orthorhombic Cu3TaS2Te2 (Cmm2), pressure: 4 GPa / CHGNet 0.3.0 (machine-learned potential) (remark: doubtful: it relaxed to a cell whose proportions differ from the given one's by over 8%) / volume 20.9 Å³/atom
tetragonal Hf2RuPd (P4/mmm) / PBEsol / volume 17.1 Å³/atom
tetragonal Nb4Mo (I4/m) / OFR2 / volume 17.1 Å³/atom
LuCuSn (P63mc) / r2SCAN+SOC / volume 20.4 Å³/atom
Cu3NbSe2Te2 (Cmm2) / r²SCAN / volume 24.6 Å³/atom
trigonal ordered MgS0.5Te0.5 (P3m1) / PET-OMAD-S (machine-learned potential) / volume 27.5 Å³/atom
tetragonal TiPd2Sn (P4/mmm) / r2SCAN+D3(BJ)-ATM / volume 16.8 Å³/atom
orthorhombic CsK2Br3 (Immm), pressure: 6 GPa / PBEsol / volume 30.8 Å³/atom